Task: estimate the r²SCAN result for a Zn atom (bonded to 5 O; 2.13 Å from the defect) at an O vacancy (charge +2; the missing O was bonded to 1 In, 1 Ga and 2 Zn; nearest metals Zn at 2.0 Å, Ga at 2.1 Å, Zn at 2.1 Å, In at 2.9 Å and Zn at 3.1 Å) in underdense amorphous InGaZnO4 of density 4.75 g/cm³ (remark: not checked against measurements; a learned potential made the glass; without the cell's charged background, about 0.2 eV higher per unit of positive charge; with the core hole its sign may differ).
Answer: initial-state Zn 1s core-level shift (CLS) from the mean Zn binding energy in the defect-free film 0.01 eV and initial-state Zn 1s core-level binding energy shift relative to the same atom in the defect-free structure 0.44 eV